Calculated properties

Calculations on InSn2Cl5 (#14) (gap: HSE06, wavelength: 589, thickness: 500) with r2SCAN+rVV10 yield a calculated EP at the smallest direct gap of 0.00 eV. With r2SCAN+rVV10, we obtain for TeBr2Cl2 (#15) a calculated EP at the smallest direct gap of 0.08 eV. Calculations on NaAg2HS2 (P3m1) with r2SCAN yield a calculated EP at the smallest direct gap of 2.62 eV and a calculated energy of the absorption threshold above the fundamental gap of 0.05 eV. With r2SCAN+rVV10, we obtain for Na2CaTeBr2 (#139) a calculated EP at the smallest direct gap of 4.69 eV. Calculations on yttrium sulfide fluoride (#194) with r2SCAN yield a calculated EP at the smallest direct gap of 2.04 eV. With r2SCAN+rVV10, we obtain for ordered GeI0.5Cl1.5 (#8) a calculated EP at the smallest direct gap of 2.48 eV. Calculations on ordered GeI1.5Br0.5 (#166) with r2SCAN+rVV10 yield a calculated EP at the smallest direct gap of 0.37 eV and a calculated energy of the absorption threshold above the fundamental gap of 0.42 eV. With r2SCAN+rVV10, we obtain for SiBr2Cl4 (P1) a calculated EP at the smallest direct gap of 2.00 eV. Calculations on Ba3CaMoO7 (P21/m) with r2SCAN yield a calculated EP at the smallest direct gap of 0.02 eV. Calculations on K3P4F3 (#10) with r2SCAN+rVV10 yield a calculated EP at the smallest direct gap of 0.00 eV. Calculations on CsNb2HO5 (#33) (gap: HSE06, wavelength: 589, thickness: 500) with r2SCAN yield a calculated EP at the smallest direct gap of 0.00 eV. Calculations on SeIBr (#8) (gap: HSE06, wavelength: 589, thickness: 500) with r2SCAN yield a calculated EP at the smallest direct gap of 0.00 eV. Calculations on indium oxyfluoride (#70) with r2SCAN yield a calculated EP at the smallest direct gap of 0.87 eV. Calculations on Cs2CaSnH6 (#99) with r2SCAN yield a calculated EP at the smallest direct gap of 4.39 eV and a calculated energy of the absorption threshold above the fundamental gap of 0.00 eV. With r2SCAN, we obtain for Ca3AsCl3 (#221) (gap: G0W0, wavelength: 589, thickness: 500) a calculated EP at the smallest direct gap of 2.16 eV. With r2SCAN+rVV10, we obtain for Li2AuAlAs2 (#72) (gap: HSE06, wavelength: 589, thickness: 500) a calculated EP at the smallest direct gap of 2.97 eV. Calculations on SnWO3F2 (#1) with r2SCAN yield a calculated EP at the smallest direct gap of 1.14 eV. Calculations on K2PtI6 (I4/m) with r2SCAN+rVV10 yield a calculated EP at the smallest direct gap of 1.66 eV and a calculated energy of the absorption threshold above the fundamental gap of 0.13 eV. With r2SCAN, we obtain for KNbO2 (#187) a calculated EP at the smallest direct gap of 2.77 eV. With r2SCAN, we obtain for Cs2NiP2 (#63) a calculated EP at the smallest direct gap of 0.00 eV and a calculated energy of the absorption threshold above the fundamental gap of 0.43 eV. With r2SCAN, we obtain for CsP5 (#44) a calculated EP at the smallest direct gap of 0.01 eV. Calculations on Sr3B2Se6 (#167) with r2SCAN+rVV10 yield a calculated EP at the smallest direct gap of 0.00 eV. With r2SCAN, we obtain for scandium oxysulfide (#194) (gap: HSE06, wavelength: 589, thickness: 500) a calculated EP at the smallest direct gap of 0.00 eV. Calculations on PdICl (#14) with r2SCAN+rVV10 yield a calculated EP at the smallest direct gap of 0.55 eV. With r2SCAN+rVV10, we obtain for InAlO3 (#194) a calculated EP at the smallest direct gap of 3.08 eV. With r2SCAN, we obtain for CsGa3 (#119) a calculated EP at the smallest direct gap of 2.45 eV and a calculated energy of the absorption threshold above the fundamental gap of 0.24 eV. With r2SCAN+rVV10, we obtain for AsSeI (#156) a calculated EP at the smallest direct gap of 2.22 eV. With r2SCAN, we obtain for LiCaAlN2 (P3m1) a calculated EP at the smallest direct gap of 2.11 eV. With r2SCAN, we obtain for LiCuZrS3 (#63) a calculated EP at the smallest direct gap of 0.27 eV. Calculations on LuZnCCl (P-3m1) with r2SCAN+D4 yield a calculated EP at the smallest direct gap of 0.83 eV and a calculated energy of the absorption threshold above the fundamental gap of 0.42 eV. With r2SCAN, we obtain for Li3LaSb2 (P-3m1) a calculated EP at the smallest direct gap of 1.77 eV. Calculations on magnesium indium sulfide (#91) with r2SCAN yield a calculated EP at the smallest direct gap of 0.93 eV and a calculated energy of the absorption threshold above the fundamental gap of 0.24 eV.